| Compound | Symmetry | Method | Remark | Result |
|---|---|---|---|---|
| hollandite-type Ti$_{4}$KO$_{8}$ | - | r2SCAN | the magnetic order is undecided | magnetic moment per atom 0.08 Bohr magnetons per atom |
| EuCaO$_{2}$ | R$\bar{3}$m, no. 166 | PBE | - | magnetic moment per atom 0.00 Bohr magnetons per atom |
| In$_{5}$KS$_{8}$ | C2/m, no. 12 | r2SCAN | - | density ρ 4.30 g/cm^3; decomposition energy (negative if stable) -2 meV/atom; E$_{coh}$ 3.49 eV atom⁻¹ |
| BiLuF$_{6}$ | P312, no. 149 | HSE06 | - | formation energy per atom -3.29 eV atom⁻¹ |